crystal  case  functional  remark  result
near-interfacial O_i defect in an a-HfO₂/a-Al₂O₃ stack  0.9 Å into the amorphous HfO2 from interface 1, bonded to 1 Hf + 1 O at charge +2, bonded to 2 Al + 1 Hf at charge -2  r²SCAN  one site in one model; a metastable level in HSE06; includes a wider rearrangement of the stack; not converged with the cell's size; its depth differs with its charge; the same calculation in HSE06 missed its lab check  defect level (0/-1) above E_V of a-HfO₂ 1.01 eV
O vacancy near the amorphous HfO₂/amorphous SiO₂ interface  0.8 angstroms inside the SiO₂ (amorphous) from interface 1  HISS  one site in one model; one charge is only metastable; a lower state of another sort isn't counted; the same calculation in HSE06 missed its lab check  defect level (0/-2) above E_V of a-HfO₂ 6.47 eV